HfZrO4 (Pc), Pt on Hf's site, polar orthorhombic phase, Hf and Zr in alternate (001) planes, charge -1, spin 1/2, about C1 symmetry, nucleus: Pt with 5 O at 2.02 to 2.20 Å, part of the defect and with the most spin; r2SCAN on HSE06 geometries (remark: transition-metal guests' couplings missed their lab check; much of the isotropic part may be the PAW potential's error; the orbital term is left out, and may be large; in a test radical the isotropic part was over 25% off the all-electron value); isotropic hfcc for ¹⁹⁵Pt: 1999 MHz